Calculated properties

Crystal, Space group, Functional, Remark, ΔEf [eV atom⁻¹]
GeSi5C6, P3m1, PBEsol, -, -0.16
Ni₂TaB₂, I4/mmm, SevenNet-l3i5 (machine-learned potential), -, -0.61
NiRu₂Mo, P4/mmm, MACE-MPA-0 (machine-learned potential), -, 0.00
Hg3S2Te, P63mc, PBEsol+D3(BJ), -, -0.17
PtVHfS₆, P3m1, LDA, doubtful: it includes the strain energy of another functional's geometry, -1.02
B2PBi, R3m, PET-OMAD-S (machine-learned potential), -, 0.40
Sc5YO9, P31m, WC, doubtful: it includes the strain energy of another functional's geometry, -3.75
SrMg5, P6/mmm, vdW-DF2, -, -0.06
Ga₅InP₅As, P3m1, PBEsol, -, -0.34
Zn₄S₂SeTe, P3m1, BEEF-vdW, -, -0.68
GaNiCuBa, R3m, HSE06, -, -0.20
Al₄N₃P, Cm, GAM, -, -0.20
Al₇ZnSr₂, P-4m2, PBEsol, -, -0.23
chalcopyrite MgSiN₂, -, SOGGA, -, -1.26
HgCd₃S₃Se, R3m, LDA, -, -0.53
Al₃GaN₂Sb₂, P-4m2, LDA, doubtful: it includes the strain energy of another functional's geometry, -0.64
RuCaSr₂O₆, I4/m, rev-vdW-DF2, -, -2.42
InGaSeS, Pm, r²SCAN+SOC, -, -0.57
NaBrCl₂, P6₃/mmc, PBEsol, -, -1.02
ZnCsP, P6₃/mmc, PET-OMat-S (machine-learned potential), -, -0.40
ZnSiF₆, R-3, r²SCAN, -, -3.11
CuLi₃Ni₈, P-3m1, HSE06, doubtful, -0.03
ordered Sn₂Se₀.₅S₂.₅, Pm, LDA, -, -0.46
La4SnS3, I4/mmm, PET-OMat-S (machine-learned potential), -, -1.77
MoWTa, Amm2, r²SCAN+SOC, -, -0.12
SnNbTi₂, Ama2, OFR2, doubtful: it includes the strain energy of another functional's geometry, -0.28
ordered Hg₀.₂₅Cd₀.₇₅S, P-4m2, PBEsol, -, -0.51
Nb2W3Cr4, P-3m1, AM05, doubtful: it includes the strain energy of another functional's geometry, 0.05
ZnIr₂Mg₃Si₂, P3m1, r²SCAN+rVV10, -, -0.58
MnCrV₄, P4/mmm, PET-OMat-S (machine-learned potential), -, -0.16
GaZnPdCu, F-43m, HSE06, doubtful: it includes the strain energy of another functional's geometry, -0.44
Be₂HgCdTe₄, P3m1, LDA, doubtful: it includes the strain energy of another functional's geometry, -0.20